Calculated properties

Calculations on an O atom (bonded to 2 Zr at 2.13 to 2.23 Å and 2 Hf at 2.16 to 2.23 Å; 2.8 Å from the defect's centre; 4.1 Å into the orthorhombic Hf0.5Zr0.5O2 from the electrode's outer plane that the polarization points towards) at interstitial F (2.5 Å into the orthorhombic Hf0.5Zr0.5O2 from the electrode's outer plane that the polarization points towards) in a stack of o-phase Hf0.5Zr0.5O2 with W(001) top and bottom electrodes and 6.0 added O per nm² with PBEsol ΔSCF on r2SCAN geometries (remark: atoms' shifts narrowly missed their lab check; one small model of the interface; the stack has a lower, rebuilt form; includes a wider rearrangement of the stack; the shift's zero is unsure by a few tenths of an eV) yield a core-level O 1s binding-energy shift (relative to the mean line 3 to 5.5 Å from the metal in the orthorhombic Hf0.5Zr0.5O2 without the defect) of 0.22 eV, an initial-state part of the O 1s shift (relative to the mean line 3 to 5.5 Å from the metal in the orthorhombic Hf0.5Zr0.5O2 without the defect) of 0.13 eV and a final-state (screening) part of the O 1s shift (relative to the mean line 3 to 5.5 Å from the metal in the orthorhombic Hf0.5Zr0.5O2 without the defect) of 0.09 eV.
With LAK on r2SCAN geometries, we obtain for a Ga atom (bonded to 4 O; 3.39 Å from the defect) at an O vacancy (charge 0; the missing O was bonded to 2 Ga and 1 Zn; nearest metals Ga at 1.4 Å, Zn at 1.9 Å, Ga at 2.0 Å, Ga at 3.3 Å and Ga at 3.4 Å) in amorphous ternary oxide containing gallium and zinc in a mole ratio of 1 to 1 (remark: such values missed their lab check; a learned potential made the glass) a quadrupole coupling C_Q of ⁷¹Ga of -12.1 MHz.
With PBEsol ΔSCF on r2SCAN+rVV10 geometries, we obtain for a surface Pt atom (bonded to 9 Pt, and to O of the adsorbate; 0.1 Å above the adsorbate-free surface's top heavy atom) beside intact adsorbed MoO2Cl2 on bare Pt(111) (coverage 0.94 per nm²) (remark: its lab check passed, but had no case like this; partly dissociated, with a bond stretched by over 18%) a core-level Pt 4f7/2 binding energy (from the Fermi level, calibrated to one measured line) of 71.18 eV and a core-level Pt 4f7/2 binding-energy shift (relative to the substrate's own line) of 0.12 eV.
Calculations on the Sn_C-V_C associate in cubic C (carbon) (Fd-3m) (charge +1, spin 1/2, about C2h symmetry, nucleus: C with 4 C at 1.54 to 1.56 Å, 4.49 Å from the atom with the most spin, mean of 4 alike) with r2SCAN on HSE06 geometries yield a net spin on the atom (in its Voronoi cell) of 0.005 electrons.
Calculations on the Ge_La defect in hexagonal lanthanum oxide (net magnetization 0 μB (q = -1), 1 μB (q = -2)) with DD-r2SCAN (remark: one charge is never the lowest (negative U)) yield a transition level above valence band (-1/-2) of 5.29 eV and a transition level below conduction band (-1/-2) of 0.74 eV.
With transition-state theory on r2SCAN+rVV10, we obtain for the reaction O-H* + SnCl4 → O-SnCl3* + HCl (first ligand exchange) on monoclinic HfO2(-111) bearing 2.3 terminal OH and 2.3 bridging OH per nm² (hydroxylated) (A_cell = 1.31 nm²) (remark: this method missed its lab check on barriers; a lower path may exist) a log10 of the rate constant of crossing the barrier in s⁻¹ (from the adsorbed state, 100 °C) of -2.4, a log10 of the rate constant of crossing the barrier in s⁻¹ (from the adsorbed state, 200 °C) of 0.9, a log10 of the rate constant of crossing the barrier in s⁻¹ (from the adsorbed state, 300 °C) of 3.0 and a log10 of the rate constant of crossing the barrier in s⁻¹ (from the adsorbed state, 400 °C) of 4.5.
Calculations on the Ir_Fe defect in bcc iron with RPBE (remark: this method missed its lab check) yield a change in formation energy at a hydrostatic volume change of -1.5% of 114 meV, a change in formation energy at a hydrostatic volume change of +1.5% of -108 meV, a change in formation energy at -2% biaxial strain in the (110) plane of 196 meV, a change in formation energy at +2% biaxial strain in the (110) plane of -137 meV, a change in formation energy at -1% strain under uniaxial stress along [100] of 23 meV and a change in formation energy at +1% strain under uniaxial stress along [100] of -22 meV.
With r2SCAN, we obtain for an O atom (bonded to 3 Ga; 3.81 Å from the defect) at an O vacancy holding two H (charge +2; as one H on metal and a hydroxyl; the missing O was bonded to 1 In and 2 Ga; nearest metals Ga at 1.8 Å, Ga at 1.9 Å, In at 2.3 Å, Ga at 3.1 Å and Ga at 3.3 Å) in amorphous In-Ga oxide (In:Ga = 1:5) (remark: such values missed their lab check; a learned potential made the glass) a quadrupole coupling C_Q of ¹⁷O of 6.01 MHz and a field-gradient asymmetry η of 0.07.
Calculations on a single Sb adatom on θ-TaN(0001), with a full layer of NH in the places of the next N (non-reacted adsorption configuration) with PBEsol (remark: the same calculation in r2SCAN+rVV10 missed its lab check; an idealized termination) yield a binding energy against the free atom (positive if bound) of 0.92 eV.
With rev-vdW-DF2//r2SCAN+rVV10, we obtain for the reaction Ti(OiPr)4 → Ti(OiPr)3* + OiPr* (dissociative adsorption) on clean monoclinic ZrO2 (-111) surface (A_cell = 1.33 nm²) (remark: not checked against measurements) an adsorption energy before reaction (negative if bound) of -3.33 eV, a reaction energy (from the separated reactants to the product) of -3.20 eV and a reaction energy (from the separated reactants to the product, at the best site found) of -3.27 eV.
With a mean-field microkinetic model on RPBE//rev-vdW-DF2 (worse than guessing on published processes), we obtain for thermal ALD of MoSi2 on Si-terminated hexagonal MoSi2(10-11) from MoOCl4, then SiH4, then H2 (doses: 10 Pa for 2 s then 100 Pa for 10 s then 100 Pa for 10 s, with 5 s purges) (remark: this model missed its lab check; some by-products' volatility is assumed; saturation is unsure, as dense layers rebuild the surface; etching, with solid SiO2 favoured; that may be false, as this functional puts deposition too far uphill; the amount may depend on the film's assumed reach) a net Mo growth per cycle (200 °C) of -5.0 atoms/nm² and a net Si growth per cycle (200 °C) of -10 atoms/nm².
With r2SCAN on r2SCAN+rVV10 geometries, we obtain for the reaction Si-O + NH3 → Si-NH2 + H-O of one molecule with one Si-O bond in low-density a-SiO2 (for cleavage of one 1.63 Å bond chosen for its low transition- and final-state energies, with attack on Si bound to 4 O and the leaving O bridging 2 Si at 160°) (remark: the same calculation in r2SCAN+rVV10 missed its lab check on reaction energies; the glass is a bond-switching model) a reaction energy (from the free gas and the empty glass, negative if favourable) of 0.01 eV.